DFT results

Formula  Case  Functional  Remark  Result
Si dangling bond with N_2O back-bonds and its Si swapped for Al, in the interface region of Si₄O₅N₂ on a Si(001) substrate  a-Si₄O₅N₂ side of interface 1, d = 1.9 Å  HISS  one site in one model; a hybrid's energy for a metal is a doubtful reference; not checked against measurements  passivation reaction energy (negative if exothermic) exchanging atoms with fcc Al and Si (Fermi level at mid-gap of Si) -1.55 eV
Si dangling bond (backed by two Si and one O) with Al in place of the Si near the interface of SiO2 on Si0.75Ge0.25(001) strained to Si  depth in Si₀.₇₅Ge₀.₂₅ = 0.8 Å, relative to interface 2  hybrid DFT (HSE06)  one site in one model; a hybrid's energy for a metal is a doubtful reference; not checked against measurements  passivation reaction energy (negative if exothermic) exchanging atoms with fcc Al and Si (Fermi level at mid-gap of Si0.75Ge0.25) -1.22 eV